Calculated properties

PBEsol ΔSCF on r2SCAN+rVV10 geometries predicts that a C atom (bonded to 3 H and N; one of 6 alike) of intact adsorbed HfCp(NMe2)3 on pristine CoSi2(111) terminated by a complete Si–Co–Si triple layer (adsorbed at an areal density of 0.91/nm²) (remark: its lab check passed, but had no case like this) has a C 1s core-level binding energy (CLBE, Fermi-level reference, aligned to one measured peak) of 285.45 eV.